DFT results

1. Rb2VBr5 [No. 107]: DFT-r2SCAN density of states within about 0.2 eV of the Fermi level 0.697 states/eV per atom, spin polarisation near the Fermi level 100 %, largest spin moment on one atom 1.967 μB
2. MgHfPtZn [No. 131], +3.6% (001) biaxial strain, out-of-plane dimension fixed: HSEsol+SOC density of states within about 0.2 eV of the Fermi level 0.316 states/eV per atom, energy relative to the unstrained cell 38.39 meV/atom, mean in-plane stress, positive in tension 9.525 GPa
3. PbRhF6 [No. 166]: PBEsol+SOC net magnetic moment 0.12 μB per atom
4. W5Ge [No. 65], constrained to the V5Ge lattice: DFT-r2SCAN mean distance to the nearest neighbour 2.569 Å, mean distance from the W site to its first shell of neighbours 2.745 Å
5. C8H6N2O2Se4 [No. 2]: r2SCAN+D3(BJ) hole mass (harmonic mean over directions) 0.510 m_e
6. SrMoS3 [No. 221], pressure: 6 GPa: DFT-HSE06 density of states within about 0.2 eV of the Fermi level 0.400 states/eV per atom
7. Mn5Ir [No. 65]: DFT-PBEsol bulk modulus 194 GPa
8. TmAuGe [No. 186]: DFT-PBEsol spin polarisation near the Fermi level -89.48 %, largest spin moment on one atom 1.407 μB
9. Cs2ScCl5 [No. 123]: DFT-PBEsol (remark: without LO-TO splitting) highest zone-center phonon frequency 311 cm⁻¹
10. Ca2Cr2O5 [No. 123]: DFT-r2SCAN (remark: not the ground state) density 4.134 g/cm³, mean distance to the nearest neighbour 2.046 Å, lattice constant a 3.820 Å, lattice constant c 7.271 Å, mean distance from the Cr site to its 5 nearest neighbours 1.912 Å
11. Cs2SiS3 [C2/m]: SG4 formation energy -1.13 eV per atom
12. C10H8I2N2Ni [No. 15]: r2SCAN+rVV10 volume 12.1 Å³ per atom
13. BeAg2HfS4 [No. 121]: PET-MAD-S 1.6 (machine-learned potential) formation energy -0.91 eV per atom
14. Sr2Au6Pb [No. 225]: PET-MAD-S 1.6 (machine-learned potential) lowest optical phonon at the zone centre (negative if imaginary) 35.67 cm⁻¹
15. Sr4AuHg3 [No. 25]: DFT-r2SCAN volume 32.5 Å³ per atom
16. Ni4TiSi3 [No. 35]: MACE-MPA-0 (machine-learned potential) volume 11.9 Å³ per atom
17. baddeleyite-type TiO2, uniaxially strained by +3% along [010], zero transverse strain: DFT-r2SCAN calculated band gap 2.59 eV [lab value: unstrained TiO2 (phase not stated): band gap 3.03 eV (0 K)]
18. C2H5N3O3 [No. 9], pressure: 2 GPa: r2SCAN+rVV10 calculated band gap 3.43 eV
19. Co2MnGa [No. 221]: DFT-r2SCAN volume 11.7 Å³ per atom
20. BiSc3O6 [No. 148]: TASK (remark: doubtful) hole mass (harmonic mean over directions) 1.887 m_e
21. CuZnAs [No. 186], -4.5% (11-20) biaxial strain, out-of-plane dimension fixed: SCAN+rVV10 calculated band gap 0.00 eV
22. HfNbCSi [No. 164]: PET-OMAD-S (machine-learned potential) formation energy -0.75 eV per atom
23. YCuPb [No. 194]: LDA+U density of states within about 0.2 eV of the Fermi level 0.353 states/eV per atom
24. CoPt2Ni8 [No. 12]: DFT-PBEsol lattice constant a 12.80 Å, lattice constant b 3.582 Å, lattice constant c 5.664 Å, density 12.22 g/cm³, mean distance to the nearest neighbour 2.439 Å, β of the conventional cell 106.1 °
25. C6H8B2O4 [No. 2]: HSE06+D3 calculated band gap 4.34 eV
26. Cr3W6Ta2 [C2/m]: HISS density of states within about 0.4 eV of the Fermi level 0.354 states/eV per atom
27. SnPt2S4Se2 [No. 156], biaxially strained by +1.5% in the (0001) plane: rev-vdW-DF2 volume 20.7 Å³ per atom
28. NbCr3Al2C2 [No. 156], biaxially strained by -2% in the (0001) plane: PET-MAD-S 1.6 (machine-learned potential) volume 11.6 Å³ per atom
29. CaC2-III [C2/m]: DFT-PBEsol shortest distance from Ca to another atom 2.541 Å
30. MnPd5As [No. 123], -3% (001) biaxial strain, out-of-plane dimension fixed: DFT-PBEsol (remark: not the ground state) mean distance to the nearest neighbour 2.509 Å, shortest distance from Pd to its first shell of neighbours 2.433 Å, longest distance from Pd to its first shell of neighbours 3.022 Å
31. Ca2GdIr [No. 63]: HSE03 density of states within about 0.2 eV of the Fermi level 0.518 states/eV per atom, spin polarisation near the Fermi level 14.44 %, largest spin moment on one atom 7.070 μB
32. Cs2SnCl3Br [No. 107]: r2SCAN+D3(BJ) volume 38.3 Å³ per atom